Calculated properties

Formula  Symmetry  Case  Functional  Result
transition state of the gas-phase silylation Cu(Me-amd) + SiH4 → Cu(SiH3) + HMe-amd  -  singlet path; HMe-amd: N,N'-dimethylacetamidine, Me-amd: N,N'-dimethylacetamidinate  ωB97X-D3(BJ)  Cu-N distance (breaking bond) 1.89 Å; Cu-N Mayer bond order (breaking bond) 0.71; H-Si distance (breaking bond) 1.72 Å; H-Si Mayer bond order (breaking bond) 0.67; Cu-Si distance (forming bond) 2.35 Å; Cu-Si Mayer bond order (forming bond) 0.55
transition state of the gas-phase silylation Cu(iPr-amd) + Si2H6 → Cu(SiH3) + SiH3N(C(CH3)(NCH(CH3)2))(CH(CH3)2)  -  singlet path; iPr-amd: N,N'-diisopropylacetamidinate  ωB97X-D3(BJ)  Cu-N distance (breaking bond) 1.91 Å; Cu-N Mayer bond order (breaking bond) 0.68; Si-Si distance (breaking bond) 2.63 Å; Si-Si Mayer bond order (breaking bond) 0.47; Cu-Si distance (forming bond) 2.27 Å; Cu-Si Mayer bond order (forming bond) 0.64
gas-phase protolysis Cu(iPr-amd) + N2H4 → Cu(NH2NH) + HiPr-amd  -  HiPr-amd: N,N'-diisopropylacetamidine, iPr-amd: N,N'-diisopropylacetamidinate  ωB97X-D3(BJ)  Cu-N distance (new bond in the first product) 1.84 Å; Cu-N Mayer bond order (new bond in the first product) 1.08; Hirshfeld charge on the Cu in the first product 0.32 e; H-N distance (new bond in the second product) 1.01 Å; H-N Mayer bond order (new bond in the second product) 0.98
gas-phase ligand exchange Cu(iPr-amd) + Al(CH3)2Cl → CuCl + Al(iPr-amd)(CH3)2  -  iPr-amd: N,N'-diisopropylacetamidinate  ωB97X-D3(BJ)  Cu-N distance (reacting bond in the first reactant) 2.02 Å; Cu-N Mayer bond order (reacting bond in the first reactant) 0.97; Hirshfeld charge on the Cu in the first reactant 0.36 e; Al-Cl distance (reacting bond in the second reactant) 2.11 Å; Al-Cl Mayer bond order (reacting bond in the second reactant) 1.14; Hirshfeld charge on the Al in the second reactant 0.58 e
reactant complex of the gas-phase ligand exchange Cu(iPr-amd) + AlH(CH3)2 → CuH + Al(iPr-amd)(CH3)2  -  singlet; iPr-amd: N,N'-diisopropylacetamidinate  ωB97X-D3(BJ)  Cu-N distance (bond that the reaction breaks) 1.90 Å; Cu-N Mayer bond order (bond that the reaction breaks) 0.62; Al-H distance (bond that the reaction breaks) 1.59 Å; Al-H Mayer bond order (bond that the reaction breaks) 0.96; Cu-H distance (bond that the reaction forms) 3.68 Å; Cu-H Mayer bond order (bond that the reaction forms) 0.00
transition state of the gas-phase ligand exchange Cu(dmap)2 + BH3 → CuH(dmap) + BH2OCH(CH2N(CH3)2)(CH3)  -  doublet path, step 1 of 2; dmap: 1-dimethylamino-2-propoxide  ωB97X-D3(BJ)  Cu-N distance (bond that the reaction breaks) 2.08 Å; Cu-N Mayer bond order (bond that the reaction breaks) 0.68; B-H distance (bond that the reaction breaks) 1.29 Å; B-H Mayer bond order (bond that the reaction breaks) 0.74; Cu-H distance (bond that the reaction forms) 1.86 Å; Cu-H Mayer bond order (bond that the reaction forms) 0.28
gaseous [Cu(triaz)]2  -  triaz: 1,3-diisopropyltriazenido  PBE0-D3(BJ)  Cu-N distance (centre to ligand) 1.879 Å; intrinsic atomic orbital charge on the central Cu 0.50 e; Bader charge on the central Cu 0.53 e; distance between the two central atoms 2.441 Å
the gas-phase ligand exchange Cu(iPr-amd) + AlCl3 → CuCl + Al(iPr-amd)Cl2  -  iPr-amd: N,N'-diisopropylacetamidinate  ωB97X-D3(BJ)  Cu-N distance (reacting bond in the first reactant) 2.02 Å; Cu-N Mayer bond order (reacting bond in the first reactant) 0.97; Hirshfeld charge on the Cu in the first reactant 0.36 e; Al-Cl distance (reacting bond in the second reactant) 2.07 Å; Al-Cl Mayer bond order (reacting bond in the second reactant) 1.27; Hirshfeld charge on the Al in the second reactant 0.54 e
reactant complex of the gas-phase ligand exchange Cu(Me-amd) + BH3 → CuH + BH2N(C(CH3)(NCH3))(CH3)  -  singlet; Me-amd: N,N'-dimethylacetamidinate  ωB97X-D3(BJ)  Cu-N distance (bond that the reaction breaks) 1.94 Å; Cu-N Mayer bond order (bond that the reaction breaks) 1.05; B-H distance (bond that the reaction breaks) 1.31 Å; B-H Mayer bond order (bond that the reaction breaks) 0.55; Cu-H distance (bond that the reaction forms) 1.62 Å; Cu-H Mayer bond order (bond that the reaction forms) 0.40
gas-phase ligand exchange Cu(Me-amd) + Zn(C2H5)2 → Cu(C2H5) + Zn(Me-amd)(C2H5)  -  Me-amd: N,N'-dimethylacetamidinate  ωB97X-D3(BJ)  Cu-N distance (reacting bond in the first reactant) 2.03 Å; Cu-N Mayer bond order (reacting bond in the first reactant) 0.94; Hirshfeld charge on the Cu in the first reactant 0.38 e; Zn-C distance (reacting bond in the second reactant) 1.96 Å; Zn-C Mayer bond order (reacting bond in the second reactant) 0.97; Hirshfeld charge on the Zn in the second reactant 0.48 e
an intermediate of the gas-phase ligand exchange Cu(iPr-amd) + Al(CH3)3 → Cu(CH3) + Al(iPr-amd)(CH3)2  -  singlet, with both the old and the new bonds; iPr-amd: N,N'-diisopropylacetamidinate  ωB97X-D3(BJ)  Cu-N distance (bond that the reaction breaks) 1.90 Å; Cu-N Mayer bond order (bond that the reaction breaks) 0.61; Al-C distance (bond that the reaction breaks) 2.42 Å; Al-C Mayer bond order (bond that the reaction breaks) 0.36; Cu-C distance (bond that the reaction forms) 1.94 Å; Cu-C Mayer bond order (bond that the reaction forms) 0.82
the gas-phase protolysis Cu(iPr-amd) + HI → CuI + HiPr-amd  -  HiPr-amd: N,N'-diisopropylacetamidine, iPr-amd: N,N'-diisopropylacetamidinate  ωB97X-D3(BJ)  Cu-N distance (reacting bond in the first reactant) 2.02 Å; Cu-N Mayer bond order (reacting bond in the first reactant) 0.97; Hirshfeld charge on the Cu in the first reactant 0.36 e; H-I distance (reacting bond in the second reactant) 1.61 Å; H-I Mayer bond order (reacting bond in the second reactant) 0.99
gaseous Cu(iPr-fmd)2  -  iPr-fmd: N,N'-diisopropylformamidinato  PBE0-D3(BJ)  Cu-N distance (centre to ligand) 2.012 Å; intrinsic atomic orbital charge on the central Cu 1.15 e; Bader charge on the central Cu 1.10 e
gaseous Cu(N2)⁻  -  singlet, anion of: (dinitrogen)copper  ωB97X-D3(BJ)  Cu-N distance (center to ligand) 4.945 Å
the product complex of the gas-phase ligand exchange Cu(iPr-amd) + SiH2Cl2 → CuCl + SiH2ClN(C(CH3)(NCH(CH3)2))(CH(CH3)2)  -  singlet; iPr-amd: N,N'-diisopropylacetamidinate  ωB97X-D3(BJ)  Cu-N distance (bond that the reaction breaks) 1.93 Å; Cu-N Mayer bond order (bond that the reaction breaks) 0.56; Si-Cl distance (bond that the reaction breaks) 3.91 Å; Si-Cl Mayer bond order (bond that the reaction breaks) 0.03; Cu-Cl distance (bond that the reaction forms) 2.10 Å; Cu-Cl Mayer bond order (bond that the reaction forms) 0.96
gaseous [Cu(NMe2)]2  -  -  PBE0-D3(BJ)  Cu-N distance (centre to ligand) 1.990 Å; intrinsic atomic orbital charge on the central Cu 0.54 e; Bader charge on the central Cu 0.48 e; distance between the two central atoms 2.268 Å
reactant complex of the gas-phase protolysis Cu(iPr-amd) + HCOOH → Cu(HCOO) + HiPr-amd  -  singlet; HiPr-amd: N,N'-diisopropylacetamidine, iPr-amd: N,N'-diisopropylacetamidinate  ωB97X-D3(BJ)  Cu-N distance (bond that the reaction breaks) 1.84 Å; Cu-N Mayer bond order (bond that the reaction breaks) 0.83; H-O distance (bond that the reaction breaks) 0.98 Å; H-O Mayer bond order (bond that the reaction breaks) 0.90; Cu-O distance (bond that the reaction forms) 1.93 Å; Cu-O Mayer bond order (bond that the reaction forms) 0.45
product complex of the gas-phase ligand exchange Cu(dmap)2 + SiH2Cl2 → Cu(dmap)Cl + SiH2ClOCH(CH2N(CH3)2)(CH3)  -  doublet; dmap: 1-dimethylamino-2-propoxide  ωB97X-D3(BJ)  Cu-N distance (bond that the reaction breaks) 2.13 Å; Cu-N Mayer bond order (bond that the reaction breaks) 0.46; Si-Cl distance (bond that the reaction breaks) 3.19 Å; Si-Cl Mayer bond order (bond that the reaction breaks) 0.12; Cu-Cl distance (bond that the reaction forms) 2.25 Å; Cu-Cl Mayer bond order (bond that the reaction forms) 0.77
gaseous Cu(NMe2)2  -  name: bis(dimethylamido)copper  ωB97X-D3(BJ)  Cu-N distance (center to ligand) 1.784 Å; N-Cu-N angle 180 degrees
Al  Fm-3m  Cu_Al + N_i defect complex, 108-atom host supercell  r2SCAN meta-GGA  Cu-N distance (in the most stable configuration found) 3.38 Å
the gas-phase ligand exchange Cu(iPr-amd) + AlH(CH3)2 → CuH + Al(iPr-amd)(CH3)2  -  iPr-amd: N,N'-diisopropylacetamidinate  ωB97X-D3(BJ)  Cu-N distance (reacting bond in the first reactant) 2.02 Å; Cu-N Mayer bond order (reacting bond in the first reactant) 0.97; Hirshfeld charge on the Cu in the first reactant 0.36 e; Al-H distance (reacting bond in the second reactant) 1.59 Å; Al-H Mayer bond order (reacting bond in the second reactant) 0.94; Hirshfeld charge on the Al in the second reactant 0.55 e
gaseous Cu(nacnac)(PH3)  -  name: (N,N'-dimethyl-2,4-pentanediiminato)(phosphine)copper  ωB97X-D3(BJ)  Cu-N distance (center to ligand) 1.946 Å; Cu-P distance 2.158 Å; N-Cu-N angle 102 degrees; N-Cu-P angle 129 degrees
gaseous Cu(NEt2)⁺  -  doublet, cation of: (diethylamido)copper  ωB97X-D3(BJ)  Cu-N distance 1.894 Å